Task: estimate the r2SCAN meta-GGA result for NaSmP4O12 (space group P21/c).
Answer: elastic constant (C44) 25.3 GPa, elastic constant (C55) 30.6 GPa, elastic constant (C66) 42.1 GPa, elastic constant (C15) 2.2 GPa, elastic constant (C25) -0.6 GPa and elastic constant (C35) 4.7 GPa

Q: What does r2SCAN+rVV10 give for KCuOsCl6 (space group C2, #5)?
A: The net moment is 0.22 μB per atom.

Q: What does r2SCAN+rVV10 give for Na4BeCl6 (space group Cc)?
A: The mean Bader basin volume (Na) is 9.9 Å³, the mean Bader basin volume (Be) is 1.8 Å³ and the mean Bader basin volume (Cl) is 37.7 Å³.

Task: estimate the r2SCAN meta-GGA result for Ba2GaHP4O14 (space group P-1, #2).
Answer: elastic constant (C44) 43.2 GPa, elastic constant (C55) 47.4 GPa, elastic constant (C66) 27.7 GPa, elastic constant (C14) -9.3 GPa, elastic constant (C15) -5.3 GPa and elastic constant (C16) 19.4 GPa